{"formula": "uncovered Cu(111) compared with hydroxyl-covered monoclinic ZrO2(-111), bridging OH density 4.5 nm⁻²", "case": "initial uptake of (cyclopentadienyl)trimethoxohafnium with no inhibitor, precursor pressure of 10 Pa", "xc": "transition-state theory on r2SCAN+rVV10 (no better than guessing on published processes)", "remark": "this method missed its lab check on sticking probabilities; first steps on ideal surfaces, not a film's selectivity; the limits are for a further step that takes 1 s or no time; this approach missed its lab check on selectivity; uptake on ZrO2 may be too high", "lower limit of log_10[R_uptake(Cu(111))/R_uptake(ZrO2)] at 250 °C": -2.5, "lower limit of log_10[R_uptake(Cu(111))/R_uptake(ZrO2)] at 350 °C": -4.4}